First-principles data

[DD-PBE0 on HSE06 geometries] monoclinic HfO2 (space group P21/c), Ca on Hf's site next to a vacancy of O, charge -1, spin 1/2, on the O site with 3 Hf at a mean 2.08 Å, about C1 symmetry, nucleus: Ca with 6 O at 2.18 to 2.35 Å, part of the defect, 4.01 Å from the atom with the most spin (remark: the isotropic part lacks core polarization): A_iso(⁴³Ca) = -19.5 MHz, anisotropic ⁴³Ca hyperfine constant b (A∥ = a + 2b) = -2.23 MHz
[PBEsol on HSE06 geometries] beta-Ga2O3 (space group C2/m), C on O's site next to Ca on Ga's site, charge 0, spin 1/2, on the O site with 3 Ga at a mean 1.91 Å and the Ga site with 6 O at a mean 2.00 Å, about C1 symmetry, nucleus: Ca with 5 O at 2.16 to 2.34 Å and 1 C at 2.58 Å, part of the defect, 2.58 Å from the atom with the most spin (remark: the isotropic part lacks core polarization): A_iso(⁴³Ca) = -18.2 MHz, anisotropic ⁴³Ca hyperfine constant b (A∥ = a + 2b) = -2.62 MHz
[r²SCAN on HSE06 geometries] alpha-Al2O3, defect pair of calcium substituting for aluminum and calcium substituting for aluminum (CaAl–CaAl), charge -1, spin 1/2, about C1 symmetry, nucleus: Ca with 6 O at 2.05 to 2.40 Å, part of the defect, 2.22 Å from the atom with the most spin (remark: the isotropic part lacks core polarization): A_iso(⁴³Ca) = 3.98 MHz, anisotropic ⁴³Ca hyperfine constant b (A∥ = a + 2b) = -0.49 MHz